DFT results

ionization of [Al(C2H5O7P2)(H2O)4] in water to its conjugate base [Al(C2H4O7P2)(H2O)4]⁻ and H⁺, ligand, in any protonation state: 1-hydroxyethane-1,1-diphosphonate by r2SCAN-D4/SMD//B3LYP-D4 with 12 explicit outer waters (remark: the same calculation in ωB97M-V/SMD missed its lab check; the method's mean absolute error on like measurements is 2.6 log units) => pKa at 25 °C 3.4
loss of H⁺ from the monoanion C7H4NO4⁻ to form the dianion C7H3NO4²⁻ in water, ligand, in any protonation state: dipicolinate by PBE0-D3(BJ)/SMD//B3LYP-D4 with 12 explicit outer waters (remark: the method's mean absolute error on like measurements is 1.6 log units; a structure keeps a stray imaginary mode) => pKa at 25 °C 5.0
the aqueous equilibrium H2O2 ⇌ HO2⁻ + H⁺, ligand, in any protonation state: peroxide by r2SCAN-D4/SMD//B3LYP-D4 with 12 explicit outer waters (remark: the method's mean absolute error on like measurements is 2.0 log units) => pKa at 25 °C 7.1
the aqueous equilibrium C3H6O3 ⇌ C3H5O3⁻ + H⁺, ligand, in any protonation state: L-lactate by ωB97M-V/SMD//B3LYP-D4 with 12 explicit outer waters plus a DLPNO-CCSD(T) correction found without them (remark: the method's mean absolute error on like measurements is 1.0 log units) => pKa at 25 °C 3.0
loss of H⁺ from [Al(C6H5O2)(H2O)4]²⁺ to form [Al(C6H4O2)(H2O)4]⁺ in aqueous solution, ligand, in any protonation state: catecholate by ωB97M-V/C-PCM//B3LYP-D4 with no outer waters and a literature proton hydration energy (remark: the same calculation in ωB97M-V/SMD missed its lab check) => pKa at 25 °C -7.6
ionization of [ZrCl2(OH)2(H2O)2] in water to its conjugate base [ZrCl2(OH)3(H2O)]⁻ and H⁺ by PBE0-D3(BJ)/SMD//B3LYP-D4 with no outer waters and a literature proton hydration energy (remark: the same calculation in ωB97M-V/SMD missed its lab check; the method's mean absolute error on like measurements is 4.1 log units) => pKa at 25 °C 6.1
loss of H⁺ from [Ru(C2H3N3)(H2O)5]²⁺ to form [Ru(C2H2N3)(H2O)5]⁺ in aqueous solution, ligand, in any protonation state: 1,2,4-triazole by r2SCAN-D4/SMD//B3LYP-D4 with 12 explicit outer waters (remark: the same calculation in ωB97M-V/SMD missed its lab check; the method's mean absolute error on like measurements is 2.6 log units) => pKa at 25 °C 3.5
aqueous equilibrium [PO3(OH)]²⁻ ⇌ [PO4]³⁻ + H⁺ by ωB97M-V/SMD//B3LYP-D4 with 12 explicit outer waters (remark: this method missed its lab check; the method's mean absolute error on like measurements is 1.6 log units) => pKa at 25 °C 10.7, standard Gibbs energy of reaction at 25 °C 61.3 kJ/mol
the aqueous equilibrium [Ni(C6H6O7)(H2O)3] ⇌ [Ni(C6H5O7)(H2O)3]⁻ + H⁺, ligand, in any protonation state: citrate by r2SCAN-D4/SMD//B3LYP-D4 with no outer waters and a literature proton hydration energy (remark: the same calculation in ωB97M-V/SMD missed its lab check; the method's mean absolute error on like measurements is 4.0 log units) => pKa at 25 °C 3.1
reaction [SbCl3(OH)]⁻ + H2O ⇌ [SbCl3(OH)2]²⁻ + H⁺ in aqueous solution by ωB97M-V/C-PCM//B3LYP-D4 with no outer waters and a literature proton hydration energy (remark: the same calculation in ωB97M-V/SMD missed its lab check) => pKa at 25 °C 3.8
H⁺ release from [Cu(C3H4N2)(H2O)5]²⁺ yielding [Cu(C3H4N2)(OH)(H2O)3]⁺ + H2O in water, ligand, in any protonation state: pyrazole by ωB97M-V/SMD//B3LYP-D4 with no outer waters and a literature proton hydration energy (remark: this method missed its lab check; the method's mean absolute error on like measurements is 4.1 log units) => pKa at 25 °C 4.1, standard Gibbs energy of reaction at 25 °C 23.2 kJ/mol
H⁺ release by CH4N5⁺ in water to form its conjugate base CH3N5, ligand, in any protonation state: 5-aminotetrazolate by PBE0-D3(BJ)/SMD//B3LYP-D4 with 12 explicit outer waters (remark: the method's mean absolute error on like measurements is 1.6 log units; a structure keeps a stray imaginary mode) => pKa at 25 °C 0.0
[WO2F2(OH)(H2O)]⁻ = [WO2F2(OH)2]²⁻ + H⁺ (aqueous) by ωB97M-V/SMD//B3LYP-D4 with 12 explicit outer waters plus a DLPNO-CCSD(T) correction found without them (remark: the same calculation in ωB97M-V/SMD missed its lab check; the method's mean absolute error on like measurements is 1.9 log units; a structure keeps a stray imaginary mode) => pKa at 25 °C 7.7
loss of H⁺ from [Ru(HO2)(H2O)5]²⁺ to form [Ru(HO2)(OH)(H2O)4]⁺ in aqueous solution, ligand, in any protonation state: peroxide by PBE0-D3(BJ)/SMD//B3LYP-D4 with no outer waters and a literature proton hydration energy (remark: the same calculation in ωB97M-V/SMD missed its lab check; the method's mean absolute error on like measurements is 4.1 log units) => pKa at 25 °C 1.7
the aqueous equilibrium [AsO(OH)2]⁻ ⇌ [AsO2(OH)]²⁻ + H⁺ by r2SCAN-D4/SMD//B3LYP-D4 with 12 explicit outer waters (remark: the same calculation in ωB97M-V/SMD missed its lab check; the method's mean absolute error on like measurements is 2.6 log units) => pKa at 25 °C 11.2
[ZnCl(H2O)5]⁺(aq) ⇌ [ZnCl(OH)(H2O)2](aq) + 2 H2O + H⁺(aq) by ωB97M-V/SMD//B3LYP-D4 with 12 explicit outer waters (remark: this method missed its lab check; the method's mean absolute error on like measurements is 1.6 log units) => pKa at 25 °C 7.0, standard Gibbs energy of reaction at 25 °C 39.9 kJ/mol